Computed values

Cu2ZnSiTeS3 (Cm), (110)-oriented surface / r2SCAN / surface energy σ 0.44 J/m^2
Mn6RuRh (P4/mmm), (201)-oriented surface / r2SCAN / surface energy σ 1.88 J/m^2
Mn8Rh (I4/mmm), (001) surface / r2SCAN / surface energy σ 1.78 J/m^2
Pd5Se2 (C2/c), (310)-oriented surface / r2SCAN / surface energy σ 0.70 J/m^2
molybdenum trichloride (P63/mcm), (21-30)-oriented surface / r2SCAN+U+rVV10 / surface energy σ 0.12 J/m^2
ordered W0.25Mo0.75 (Fm-3m), (311)-oriented surface / r2SCAN / surface energy σ 3.48 J/m^2
Ca3MoO6 (R-3), (11-20)-oriented surface / r2SCAN / surface energy σ 0.95 J/m^2
Pr4SnTe3 (I4/mmm), (100)-oriented surface / r2SCAN / surface energy σ 0.49 J/m^2
D023 MnPd3, (116)-oriented surface / r2SCAN / surface energy σ 1.66 J/m^2
ordered AgGaTe1.5S0.5 (C2), (110)-oriented surface / r2SCAN+rVV10 / surface energy σ 0.42 J/m^2
ordered In1.5Al0.5Cl3 (Cmc21), (221)-oriented surface / r2SCAN+rVV10 / surface energy σ 0.14 J/m^2
tungsten diarsenide (C2/m), (10-1)-oriented surface / r2SCAN / surface energy σ 0.88 J/m^2
Bi2MgSnO6 (P21/c), (010)-oriented surface / r2SCAN+rVV10 / surface energy σ 1.15 J/m^2
CdZn2O3 (Cc), (101)-oriented surface / r2SCAN+rVV10 / surface energy σ 1.22 J/m^2
ordered AgInTe1.5S0.5 (C2), (20-1)-oriented surface / r2SCAN+rVV10 / surface energy σ 0.44 J/m^2
MgCr2Se4 (Fd-3m), (111) surface / r2SCAN / surface energy σ 0.87 J/m^2
TaI4 (C2/m), (323) surface / r2SCAN+rVV10 / surface energy σ 0.24 J/m^2
Cr3Rh7 (C2/m), (10-1)-oriented surface / r2SCAN / surface energy σ 2.63 J/m^2
Sr2LaCu4O8 (Cmmm), (061)-oriented surface / r2SCAN / surface energy σ 0.86 J/m^2
ordered Mg0.5Cd0.5SnP2 (I-4), (114)-oriented surface / r2SCAN+rVV10 / surface energy σ 0.96 J/m^2
yttrium sesquitelluride (Fddd), (010)-oriented surface / r2SCAN / surface energy σ 0.39 J/m^2
RuIr3 (I4/mmm), (112) surface / r2SCAN / surface energy σ 2.59 J/m^2
Nb4Fe4Si7 (I4/mmm), (310)-oriented surface / r2SCAN / surface energy σ 2.41 J/m^2
orthorhombic zinc germanium nitride (Pna21), (210)-oriented surface / r2SCAN / surface energy σ 1.93 J/m^2